PBE0-D3(BJ) run on gas-phase reaction ZrCl3(OAc) → ZrCl3 + OAc finished: shortest Zr–O bond distance to the departing ligand in the reactant = 2.152 Å, longest Zr-O bond length to the leaving ligand in the reactant = 2.202 Å, Σ(Wiberg-Mayer bond orders) to the leaving ligand = 0.90, Bader charge of the leaving ligand in the reactant = -0.66 e, bond snapping energy (electronic, unrelaxed fragments) = 549 kJ/mol